* Te on Se's site in free-standing monolayer 2H-MoSe2: r2SCAN+rVV10 (remark: a lower bound, as the guest's own compounds aren't counted; not checked against measurements) E^f[D^0] at the Mo-rich limit, with solid Te as the Te reservoir -0.28 eV, E^f[D^0] at the Se-rich limit, with solid Te as the Te reservoir 0.75 eV
* Ti (space group P6<sub>3</sub>/mmc), in shear on (0001) along [2-1-10], other stresses relaxed: PBEsol (remark: in r2SCAN the structure is unstable, or nearly so, even before it's strained; sensitive to the electronic smearing) τ<sub>true</sub>(γ = 19.2%) 5.06 GPa, τ<sub>true</sub>(γ = 21%) 4.83 GPa
* gas-phase ion-pair formation e⁻ + mmp → CH3OCH2C(CH3)2⁺ + O⁻ + e⁻, parent molecule: 1-methoxy-2-methyl-2-propoxyl radical: r2SCAN-D4//ωB97X-D3(BJ) (remark: not checked against measurements) 0 K thermochemical threshold energy 9.17 eV
* zinc-blende Si<sub>0.5</sub>Ge<sub>0.5</sub> (space group F-43m), F interstitial, an ordered alloy, in the lowest form on its migration path: PBEsol (remark: not checked against measurements) defect relaxation volume in charge state -1 at E<sub>F</sub> = E<sub>VBM</sub> 5.5 Å³, relaxation volume in charge state -1 with the Fermi level at the conduction band minimum 8.6 Å³
* Ir(111), with a quarter layer of O in fcc hollows (2×2), C atom (bonded to 3 H and N; C-N 1.45 Å; one of 4 alike) of intact adsorbed HfCp(NMe2)3, coverage 0.98 per nm²: r2SCAN+rVV10 minimum bond distance r<sub>min</sub>(C–H) 1.09 Å, length of the longest carbon–hydrogen bond 1.10 Å, z − z(top heavy atom of the adsorbate-free surface) 5.1 Å
* amorphous SiO2, reaction Si-O + H2O → Si-OH + H-O of one molecule with one Si-O bond, mean over 3 typical bonds: r2SCAN on r2SCAN+rVV10 geometries (remark: the same calculation in r2SCAN+rVV10 missed its lab check on reaction energies; a learned potential made the glass) reaction energy ΔE referenced to the isolated molecule and the bare glass, negative if favorable 0.68 eV
* the reaction CHCC* → CH* + C2* on Al-terminated RuAl(100): harmonic transition-state theory on optB88-vdW//rev-vdW-DF2 (remark: the same calculation in rev-vdW-DF2 missed its lab check on barriers) base-10 logarithm of the forward reaction rate constant in s⁻¹ at 200 °C -8.0, base-10 logarithm of the forward reaction rate constant in s⁻¹ at 300 °C -4.3, base-10 logarithm of the forward reaction rate constant in s⁻¹ at 400 °C -1.7, log10 of the reverse rate constant in s⁻¹ at 300 °C, per site at unit coverages 3.1
* the gas-phase dissociative electron attachment e⁻ + SiCl3(Me-amd) → SiCl2(Me-amd)⁻ (rearranged) + Cl, Me-amd: N,N'-dimethylacetamidinato: r2SCAN-D4//ωB97X-D3(BJ) (remark: not checked against measurements) 0 K thermochemical threshold energy 2.56 eV
* HfO<sub>2</sub> in the polar orthorhombic Pca2_1 structure with Zr replacing 50% of the cations, the dopants filling adjacent (001) cation planes of the polar phase in turn, stress-free, Hf16Zr16O64 cell: HSE06 (remark: not checked against measurements) direction-averaged optical permittivity 4.56
* a-In–Ga–Zn–O with cation ratio In:Ga:Zn = 1:3:2, O atom (bonded to 1 In and 2 Ga at 1.84 to 2.12 Å), defect-free, quenched sample 2: LAK on r2SCAN geometries (remark: such values missed their lab check; a learned potential made the glass) NQCC C_Q for ¹⁷O 5.23 MHz
* clean W(110) surface, surface W atom (bonded to 10 W, and to Al of the adsorbate; level with the adsorbate-free surface's top heavy atom; one of 2 alike) beside reacted AlMe2(OiPr) (split into C4H10AlO (on W) and CH3 (on W)), coverage 0.88 per nm²: r2SCAN ΔSCF on r2SCAN+rVV10 geometries (remark: its lab check passed, but had no case like this; other products may be lower) W 4f7/2 core-level binding energy (CLBE, Fermi-level reference, aligned to one measured peak) 30.96 eV, E<sub>B</sub>(W 4f7/2) − E<sub>B</sub>(substrate W 4f7/2) -0.43 eV, ΔBE_initial(W 4f7/2) vs. substrate peak -0.31 eV, W 4f7/2 final-state shift vs. the substrate line -0.12 eV
* gaseous GeCl2(C2H4)⁺, doublet, cation of: dichloro(ethylene)germanium: ωB97X-D3(BJ) q<sub>Hirshfeld</sub>(Ge) 0.54 e, q<sub>Hirshfeld</sub> per Cl atom 0.00 e, Hirshfeld charge on the C2H4 ligand 0.46 e, Hirshfeld spin population ρ<sub>spin</sub>(Ge) 0.48, Hirshfeld spin population ρ<sub>spin</sub> of each Cl 0.14, Hirshfeld spin population on the ethylene ligand 0.24
* gas-phase reaction Ta(NEt2)5 → Ta(NHEt)(NEt2)4 + C2H4: ωB97M(2)//PBE0-D3(BJ) (remark: not checked against measurements) reaction enthalpy ΔH<sub>r</sub> at T = 298 K 68.0 kJ mol⁻¹
* gas-phase dissociative electron attachment e⁻ + GeCl2(NMe2)2 → GeCl2(NMe2)⁻ + NMe2: ωB97M-V//ωB97X-D3(BJ) (remark: not checked against measurements) 0 K thermochemical threshold energy -0.10 eV
* amorphous InGaZnO4, O atom (bonded to 1 Ga and 2 Zn; 3.78 Å from the defect) at an O vacancy holding two H (charge +2; as one H on metal and a hydroxyl; the missing O was bonded to 3 In; nearest metals In at 2.0 Å, In at 2.1 Å, In at 2.3 Å, Zn at 3.1 Å and In at 3.2 Å): r²SCAN (remark: such values missed their lab check; a learned potential made the glass) NQCC C_Q for ¹⁷O 4.64 MHz, η (EFG) 0.60
* the aqueous cleavage of the Ge-O bond of GeF3-OSiH3 (a cluster model of SiGe's oxide) by H3PO4, 3 further explicit waters, etchant at 1 mol/L, associative path: r2SCAN-D4/SMD//B3LYP-D4 (remark: this method missed its lab check) ΔG(TS5, Ge-O breaking) at 25 °C relative to separated reactants -9.6 kJ mol⁻¹, Gibbs free energy of the product complex relative to the separated reactants at 25 °C -29.8 kJ mol⁻¹
* Ga<sub>2</sub>O<sub>3</sub> in the amorphous state, Ga atom (bonded to 5 O; 3.96 Å from the defect) at interstitial H (charge +1; as a hydroxyl; nearest metals Ga at 2.3 Å, Ga at 2.4 Å, Ga at 2.4 Å, Ga at 2.8 Å and Ga at 3.0 Å): LAK on r2SCAN geometries (remark: such values missed their lab check; a learned potential made the glass; the sign means little, as η is near 1) C_Q(⁷¹Ga) 9.5 MHz
* fcc Ca (space group Fm-3m): PBEsol a-axis lattice constant 5.455 Å; vs measured: a = 5.56 Å (α, fcc, 298 K)
* the reaction NH3* + F* → NH2* + HF* on Mo(110): rev-vdW-DF2 length of the breaking N-H bond in the transition state 1.92 Å, d<sub>TS</sub>(H-F), forming bond 0.97 Å, magnitude of the imaginary vibrational wavenumber at the saddle point, slab kept rigid 69 cm-1, Bader charge on the adsorbate in the transition state (net) -0.62 e, zero-point energy correction to the forward activation energy -0.08 eV
* c-ZrO<sub>2</sub> (111) slab in vacuum (Fm-3m, 3 cation layers), bare, held to its symmetry: r2SCAN+rVV10 (remark: not checked against measurements; keeps its phase only while its symmetry is held) surface stress component parallel to the 7.18 Å lattice vector (positive = tensile) 5.65 N/m, in-plane surface stress normal to the 7.18 Å lattice vector (positive = tensile) 5.64 N/m, abs. shear surface stress (along the 7.18 Å cell axis) 0.01 N/m
* polar Pca2₁ HfO<sub>2</sub> containing Y on 6.25% of cation sites together with compensating O-site vacancies on 1.56% of O sites, (111) film at +2% biaxial strain, one quasi-random Hf30Y2O63 cell, single domain, axis 1 the long one and 3 along the polarization as counted from fluorite: PBEsol (remark: not checked against measurements) d<sub>33</sub>,f along the film normal 0.28 pm/V
* amorphous InZnO_x (In/Zn = 1/5), Zn atom (neighbours O at 1.98, 1.99, 1.99 and 2.04 Å; nearest metal Zn at 2.71 Å; 2.05 Å from the defect) at an O vacancy (charge +2; the missing O was bonded to 4 Zn; nearest metals Zn at 1.7 Å, Zn at 2.1 Å, Zn at 2.9 Å, Zn at 2.9 Å and Zn at 3.0 Å): LAK ΔSCF on r2SCAN geometries (remark: not checked against measurements; a learned potential made the glass; without the cell's charged background, about 0.2 eV higher per unit of positive charge) Zn 2p chemical shift in binding energy, referenced to the average of all Zn sites in the defect-free film 0.08 eV
* Ti(NH<sub>3</sub>)Br<sub>4</sub>/TiN(100) with mixed N/Ti termination: r2SCAN+rVV10//rev-vdW-DF2 (remark: the same calculation in rev-vdW-DF2 missed its lab check) formation energy taking Ti(s), HBr(g), NH<sub>3</sub>(g) and H<sub>2</sub>(g) as the reference states -10.59 eV
* Cp ligand loss from Al(N(CH<sub>3</sub>)<sub>2</sub>)(Cp)* to give Al(N(CH<sub>3</sub>)<sub>2</sub>)* and adsorbed Cp on Al/Co-terminated CoAl(110): r2SCAN+rVV10//rev-vdW-DF2 (remark: the same calculation in rev-vdW-DF2 missed its lab check; the slab's lower magnetic state isn't used) forward activation barrier from the adsorbed reactant 0.55 eV
* Rh<sub>2</sub>Si (space group Pnma), (010) surface plane, axes: 5.5 × 3.9 × 7.4 Å: rev-vdW-DF2 (remark: not checked against measurements) surface energy γ 2.30 J/m^2
* C at the Σ5 (001) twist grain boundary in fcc Cu, interstitial, 3.13 solute atoms per nm²: LAK + Landauer transport (remark: the same calculation in r2SCAN missed its lab check on pure metals' clean boundaries; the solute changed the boundary's structure; may not be converged) solute contribution to the specific grain boundary resistance 0.348 fΩ m², areal resistance 0.504 fΩ m², electron reflection coefficient R (mean) 35.8 %, Landauer conductance divided by cross-sectional area 0.7090 ×10¹⁵ S/m²
* gaseous Ta(OMe)4, name: tetramethoxotantalum: binary-encounter-Bethe (BEB) theory on Hartree-Fock orbitals with an ωB97M-V threshold (remark: not checked against measurements; Hartree-Fock's electronic state may differ from DFT's) electron-impact total ionization cross section (TICS) at 50 eV 19.2 Å², electron-impact total ionization cross section (TICS) at 70 eV 21.0 Å², electron-impact total ionization cross section (TICS) at 100 eV 21.1 Å², electron-impact total ionization cross section (TICS) at 200 eV 17.5 Å², electron-impact total ionization cross section (TICS) at 500 eV 10.6 Å², electron-impact total ionization cross section (TICS) at 1000 eV 6.54 Å²
* wurtzite AlN with 25% Zn and 25% Hf on the cation sublattice, stress-free, one quasi-random Al24Zn12Hf12N48 cell: r2SCAN+rVV10 V per cation 23.51 Å³, axial ratio c/a 1.543, average internal parameter u 0.3924
* gaseous (CH3)2NCH2CHCH2: ωB97M-V//ωB97X-D3(BJ) (remark: not checked against measurements) adiabatic ionisation potential (AIP) 7.66 eV
* amorphous GaZnO_x (Ga/Zn = 1/2), H atom (neighbours Zn at 1.73 Å (which has 4 O), Zn at 1.92 Å (4 O); nearest O at 2.49 and 2.51 Å) with the most spin in its sphere at interstitial H (charge 0; as H on metal; nearest metals Zn at 1.7 Å, Zn at 1.9 Å, Zn at 2.9 Å, Zn at 3.0 Å and Ga at 3.1 Å): LAK on r2SCAN geometries (remark: a learned potential made the glass; this form is never the stable one in HSE06) atomic s spin population ρ<sub>s</sub> in the PAW sphere 0.170 electrons
* the gas-phase dissociative ionization e⁻ + TiO → Ti + O⁺ + 2 e⁻: r2SCAN-D4//ωB97X-D3(BJ) (remark: not checked against measurements; a ground state's spin is unsure) 0 K thermochemical threshold energy 21.35 eV
* HCN on Si-terminated Mo<sub>3</sub>Si(110): RPBE//rev-vdW-DF2 (remark: the same calculation in rev-vdW-DF2 missed its lab check on binding energies) harmonic ΔG<sub>ads</sub> at 200 °C, 10 Pa 0.61 eV, harmonic ΔG<sub>ads</sub> at 300 °C, 10 Pa 0.88 eV, harmonic ΔG<sub>ads</sub> at 400 °C, 10 Pa 1.14 eV